First-principles data

MoSe₄Te₄W₃ [#6] | DFT (PBE) (remark: doubtful: it includes the strain energy of another functional's geometry) | W₃MoTe₈–W₃MoSe₈ mixing energy (Pm endmembers as reference) -6.078 meV atom⁻¹
MoSe₇TeW₃ [#6] | PBE+D3(BJ) | W₃MoTe₈–W₃MoSe₈ mixing energy (Pm endmembers as reference) -3.878 meV atom⁻¹